* LiTaO3 [Cmcm, #63]: AM05 energy relative to the R3c structure 176.0 meV/atom